Simulation summary

| crystal | case | theory | remark | reaction barrier with respect to the adsorbed initial state [eV] | transition-state energy relative to the separated reactants [eV] | reverse activation energy from an intermediate [eV] | overall energy barrier including desorption (largest rise from any state to a subsequent one) [eV] |
|---|---|---|---|---|---|---|---|
| α-cristobalite SiO2(101) with 4.9 single silanols per nm² | reaction O-SiMeCl2* + NH3 → O-SiMeCl(NH2)* + HCl (co-reactant's ligand exchange; following O-H* + SiMeCl3 → O-SiMeCl2* + HCl; the grafted Si is bonded to one O of the surface), 1.63 nm² cell | RPBE//r2SCAN+rVV10 | r2SCAN+rVV10 missed its lab check on barriers | 1.01 | 0.62 | 0.63 | 1.01 |